Simulation summary

amorphous InGaZnO4 (a-InGaZnO4), Zn atom (bonded to 6 O; to 4 O without the defect; 3.64 Å from the defect) at interstitial H (charge -1; as H on metal; nearest metals In at 1.8 Å, In at 1.9 Å, Ga at 3.1 Å, Ga at 3.2 Å and Zn at 3.4 Å) / HSE06 on r2SCAN geometries (remark: such values missed their lab check; a learned potential made the glass; usually not the lowest form at this charge; includes a lasting rearrangement of the glass) / ⁶⁷Zn quadrupole coupling constant (C_Q) -12.3 MHz
amorphous Ga-Zn oxide (Ga:Zn = 2:1), Zn atom (bonded to 5 O; 3.61 Å from the defect) at interstitial H (charge +1; as a hydroxyl; nearest metals Ga at 2.2 Å, Ga at 2.3 Å, Ga at 2.6 Å, Ga at 2.8 Å and Ga at 3.4 Å) / HSE06 on r2SCAN geometries (remark: such values missed their lab check; a learned potential made the glass) / ⁶⁷Zn quadrupole coupling constant (C_Q) 24.0 MHz